Compound  Space group  Theory  Result
monoclinic RbScSiSe<sub>4</sub>  P2<sub>1</sub>/m, no. 11  HSE  calculated band gap 2.32 eV
monoclinic Ba<sub>8</sub>Ru<sub>3</sub>N<sub>8</sub>  C2/m, no. 12  r²SCAN  volume 22.8 Å³ per atom
Sr2Au3Zn6  P-62m  r²SCAN  reflectance (450 nm) 66 %; reflectance (550 nm) 74 %; reflectance (633 nm) 74 %; reflectance (650 nm) 74 %
cubic K<sub>2</sub>TcCl<sub>6</sub>  Fm-3m, no. 225  r2SCAN+rVV10  density 2.82 g/cm³
orthorhombic ZrTa<sub>2</sub>Mo  Immm, no. 71  r²SCAN  absorption of a small sphere in water (400 to 700 nm) 13 μm²/μm³; absorption of a small sphere in water (700 to 1350 nm) 4.9 μm²/μm³
HfNbMnCo  F-43m  r²SCAN  electrons per atom (filled shells, Co 3d) 7.7; band centre from the Fermi level (filled shells, Co 3d) -2.41 eV
SrAg2Sb2  P4/nmm  r2SCAN+rVV10  mean Bader charge (Sr) 1.45 e; mean Bader charge (Ag) -0.26 e; mean Bader charge (Sb) -0.47 e
tetragonal Fr<sub>2</sub>KMnF<sub>6</sub>  I4/mmm, no. 139  r2SCAN+U  field gradient Vzz (Fr) 6.59 ×10²¹ V/m²; field gradient's asymmetry (Fr) 0.00; field gradient Vzz (K) -1.40 ×10²¹ V/m²; field gradient's asymmetry (K) 0.00; quadrupole coupling size (K) 2.04 MHz; highest NQR line (K) 1.02 MHz
Hf10AgSb5  I422  r²SCAN  nearest neighbours (Ag–Sb) 2.80 Å; nearest neighbours (Hf–Hf) 2.80 Å; nearest neighbours (Hf–Sb) 2.92 Å
orthorhombic Ca<sub>2</sub>LaRu  Pnma, no. 62  r²SCAN  formation energy -0.16 eV per atom
MnSb2O6Te  C2/c  r2SCAN+U  electrons per atom (filled shells, O 2p) 5.0; band centre from the valence band top (filled shells, O 2p) -3.70 eV; electrons per atom (filled shells, Te 5s) 1.4; band centre from the valence band top (filled shells, Te 5s) -8.88 eV; electrons per atom (filled shells, Te 5p) 1.9; band centre from the valence band top (filled shells, Te 5p) -4.82 eV
K2Pb2Ge2O7  P-3  r²SCAN  field gradient Vzz (K) 0.43 ×10²¹ V/m²; field gradient's asymmetry (K) 0.00; quadrupole coupling size (K) 0.626 MHz; highest NQR line (K) 0.313 MHz; field gradient Vzz (Pb) -37.7 ×10²¹ V/m²; field gradient's asymmetry (Pb) 0.00